Calculated properties

DFT-LDA predicts that CoZr₂ (I4/mcm) has a density of states within about 0.2 eV of the Fermi level of 1.165 states/eV per atom. r2SCAN meta-GGA gives PtPdNi4 (F-43m) a density of states within about 0.2 eV of the Fermi level of 1.451 states/eV per atom, a spin polarisation near the Fermi level of -83.32 %, a shear modulus (Hill average) of 28.89 GPa, a Young's modulus (Hill average) of 82.94 GPa, an elastic constant C11 of 287.5 GPa and an elastic constant C12 of 177.4 GPa.